[r2SCAN with HSE06 band edges] orthorhombic ordered Sr0.75Ca0.25O (Cmmm), point defect F_O, Wyckoff 4i, x = 0, y = 0.26, z = 0, growth conditions giving the defect its lowest formation energy: energy of defect formation with the Fermi level at the gap centre = -1.15 eV
[r2SCAN+rVV10 with HSE06 band edges] tetragonal AgCuAl2Te4 (I-42m), point defect Al_Cu, optimal growth conditions for forming the defect: defect formation energy at the valence band maximum (q = +2) = -0.06 eV, defect formation energy at the valence band maximum (q = +1) = 1.32 eV, defect formation energy at the valence band maximum (q = 0) = 2.04 eV, defect formation energy at the valence band maximum (q = -1) = 3.69 eV, defect formation energy at the valence band maximum (q = -2) = 5.64 eV
[DFT (r2SCAN)] orthorhombic BaGeOF4 (Pbcm), electron trapped by its own lattice distortion: self-trapping energy EST = 1.03 eV, level depth from the CBM (E_CBM − E) = 3.50 eV, strain energy of the distorted lattice = 2.47 eV, activation energy for hopping = 0.50 eV
[hybrid DFT (HSE06)] orthorhombic Cu2SiSe3(110) (Cmc21), outermost layer CuSiSe2, subsurface Cu2Se2, from the bulk band edges: IP = 5.63 eV